{"formula": "hexagonal AlW2C", "sg": "#194", "xc": "HSE06", "elastic stiffness c33 [GPa]": 409.3, "elastic stiffness c44 [GPa]": 142.4, "Poisson's ratio (Voigt–Reuss–Hill average)": 0.263, "speed of sound (longitudinal, polycrystalline) [km/s]": 5.630, "aggregate shear-wave velocity VS [km/s]": 3.193, "θD from the mean sound velocity [K]": 448.0}
{"formula": "trigonal RaP2O6", "sg": "#162", "xc": "HSE06", "elastic stiffness c33 [GPa]": 248.6, "elastic stiffness c44 [GPa]": 46.65, "Poisson's ratio (Voigt–Reuss–Hill average)": 0.274, "speed of sound (longitudinal, polycrystalline) [km/s]": 6.654, "aggregate shear-wave velocity VS [km/s]": 3.711, "θD from the mean sound velocity [K]": 536.4}
{"formula": "hexagonal AlIrLu", "sg": "#189", "xc": "r2SCAN", "elastic stiffness c33 [GPa]": 181.1, "elastic stiffness c44 [GPa]": 56.06, "Poisson's ratio (Voigt–Reuss–Hill average)": 0.363, "speed of sound (longitudinal, polycrystalline) [km/s]": 4.035, "aggregate shear-wave velocity VS [km/s]": 1.872, "θD from the mean sound velocity [K]": 238.4}
{"formula": "Hf2NbGa2", "sg": "P4/mbm", "xc": "r2SCAN", "elastic stiffness c33 [GPa]": 204.3, "elastic stiffness c44 [GPa]": 112.4, "Poisson's ratio (Voigt–Reuss–Hill average)": 0.240, "speed of sound (longitudinal, polycrystalline) [km/s]": 4.976, "aggregate shear-wave velocity VS [km/s]": 2.911, "θD from the mean sound velocity [K]": 364.7}
{"formula": "tetragonal Ni2RuTiGe2", "sg": "#99", "xc": "r2SCAN", "elastic stiffness c33 [GPa]": 239.9, "elastic stiffness c44 [GPa]": 6.29, "Poisson's ratio (Voigt–Reuss–Hill average)": 0.450}
{"formula": "trigonal AlSbSe2Te", "sg": "#156", "xc": "r²SCAN+D3(BJ)", "elastic stiffness c33 [GPa]": 53.02, "elastic stiffness c44 [GPa]": 12.13, "Poisson's ratio (Voigt–Reuss–Hill average)": 0.286}
{"formula": "BaZnSi", "sg": "P63/mmc", "xc": "LDA", "elastic stiffness c33 [GPa]": 85.10, "elastic stiffness c44 [GPa]": 35.83, "Poisson's ratio (Voigt–Reuss–Hill average)": 0.225, "speed of sound (longitudinal, polycrystalline) [km/s]": 4.501, "aggregate shear-wave velocity VS [km/s]": 2.682, "θD from the mean sound velocity [K]": 301.5}
{"formula": "tetragonal barium thioaluminate", "sg": "#97", "xc": "vdW-DF2", "elastic stiffness c33 [GPa]": 96.27, "elastic stiffness c44 [GPa]": 18.78, "Poisson's ratio (Voigt–Reuss–Hill average)": 0.256, "speed of sound (longitudinal, polycrystalline) [km/s]": 4.612, "aggregate shear-wave velocity VS [km/s]": 2.640, "θD from the mean sound velocity [K]": 290.1}
{"formula": "ScTa2Ga4", "sg": "I4/mmm", "case": "on the lattice of ScV2Ga4", "xc": "r2SCAN", "elastic stiffness c33 [GPa]": 391.1, "elastic stiffness c44 [GPa]": 109.6, "Poisson's ratio (Voigt–Reuss–Hill average)": 0.276, "speed of sound (longitudinal, polycrystalline) [km/s]": 5.858, "aggregate shear-wave velocity VS [km/s]": 3.260, "θD from the mean sound velocity [K]": 435.3}
{"formula": "tetragonal Ca3SbBrCl2", "sg": "#123", "xc": "HSE06", "elastic stiffness c33 [GPa]": 79.59, "elastic stiffness c44 [GPa]": 16.48, "Poisson's ratio (Voigt–Reuss–Hill average)": 0.230, "speed of sound (longitudinal, polycrystalline) [km/s]": 4.552, "aggregate shear-wave velocity VS [km/s]": 2.695, "θD from the mean sound velocity [K]": 282.1}
{"formula": "tetragonal tungsten tetrafluoride", "sg": "#139", "xc": "rVV10", "elastic stiffness c33 [GPa]": 53.19, "elastic stiffness c44 [GPa]": 19.45, "Poisson's ratio (Voigt–Reuss–Hill average)": 0.234}
{"formula": "Y5As", "sg": "R-3m", "xc": "PBEsol", "elastic stiffness c33 [GPa]": 78.56, "elastic stiffness c44 [GPa]": 22.21, "Poisson's ratio (Voigt–Reuss–Hill average)": 0.276, "speed of sound (longitudinal, polycrystalline) [km/s]": 3.965, "aggregate shear-wave velocity VS [km/s]": 2.206, "θD from the mean sound velocity [K]": 235.3}